Simulation summary

1. gas-phase protolysis Ni(EtCp)2 + N2H4 → Ni(NH2NH)(EtCp) + EtCpH, EtCpH: 1-ethylcyclopentadiene: ωB97M-V//ωB97X-D3(BJ) κ(Eckart, 100 °C) at the highest triplet-path TS 1.2, κ(Eckart, 200 °C) at the highest triplet-path TS 1.1, κ(Eckart, 300 °C) at the highest triplet-path TS 1.1, κ(Eckart, 400 °C) at the highest triplet-path TS 1.1
2. gas-phase protolysis Ta((CH3)3CN)(N(CH3)2)3 + CH3CH(CH3)OH → Ta(CH3CH(CH3)O)((CH3)3CN)(N(CH3)2)2 + HN(CH3)2: ωB97M-V//ωB97X-D3(BJ) κ<sub>Eckart</sub> (highest TS, 100 °C) 1, κ<sub>Eckart</sub> (highest TS, 200 °C) 1, κ<sub>Eckart</sub> (highest TS, 300 °C) 1, κ<sub>Eckart</sub> (highest TS, 400 °C) 1
3. the gas-phase ligand exchange GeH4 + BCl3 → GeH3Cl + BHCl2: ωB97M-V//ωB97X-D3(BJ) κ<sub>Eckart</sub> (highest TS, 100 °C) 1.1, κ<sub>Eckart</sub> (highest TS, 200 °C) 1, κ<sub>Eckart</sub> (highest TS, 300 °C) 1, κ<sub>Eckart</sub> (highest TS, 400 °C) 1
4. gas-phase oxidative addition Pt(acac)2 + CH4 → PtH(acac)2(CH3), acac: acetylacetonate: ωB97M-V//ωB97X-D3(BJ) κ<sub>Eckart</sub> (highest TS, 100 °C) 1.4, κ<sub>Eckart</sub> (highest TS, 200 °C) 1.2, κ<sub>Eckart</sub> (highest TS, 300 °C) 1.2, κ<sub>Eckart</sub> (highest TS, 400 °C) 1.1